Simulation summary

## MoMnF5 (C2/c)
r²SCAN+U results
maximal altermagnetic spin-splitting energy: 0.44 eV
average altermagnetic (AM) splitting of opposite-spin bands: 0.082 eV
stabilization energy of the best altermagnetic state over the best non-altermagnetic state: 2.3 meV per magnetic atom